DFT results

## KAu₃O₂ [P3̄m1], keeping the RbAu₃O₂ lattice
PBE results
calculated lowest direct band-gap energy E_dir: 1.841 eV